Simulation summary

When BiLiO3 (Pccn) is measured, the optical gap is 1.7 eV (diffuse reflectance). At the r²SCAN level, BiLiO3 (space group #167) shows a theoretical energy gap of 0.80 eV.
At the r²SCAN level, AlYIn2N4 (space group #156) shows a theoretical energy gap of 1.05 eV.
At the GW (G0W0 from PBE) level, InSc2YN4 (space group #139) shows a theoretical energy gap of 1.59 eV.
At the PBE0 level, Pb5Mg3S7Se (space group #160) shows a theoretical energy gap of 1.01 eV.
Experimentally, GaN (F-43m) has a band gap of 3.23 eV (β, 300 K, direct). At the GGA-PBE level, zinc blende GaN (space group #216) shows a theoretical energy gap of 1.54 eV.
At the r²SCAN level, Al2GaPAs2 (space group #8) (-0.75% (001) biaxial strain) shows a theoretical energy gap of 1.68 eV.
According to GGA-PBEsol, a sheet of BiSrSe2F has a theoretical energy gap of 0.73 eV.
At the PBE+D2 level, ZrCdCSe (space group #156) (uniaxially strained by +2% along [0001], zero transverse strain) shows a theoretical energy gap of 0.79 eV.
At the rev-vdW-DF2 level, ordered Ge0.25Si0.75O2 (space group #65) shows a theoretical energy gap of 3.84 eV.
At the PBE0@PBE level, NbTaSb2O10 (space group #6) (+1.5% (100) biaxial strain) shows a theoretical energy gap of 3.51 eV.
According to HSE, Cd4SSeTe2 (space group Pm) (at 2 GPa) has a theoretical energy gap of 1.08 eV.
According to GGA-PBEsol, ordered In0.75Al0.25N (space group #156) (lattice parameters set to Ga3AlN4 values) has a theoretical energy gap of 0.70 eV.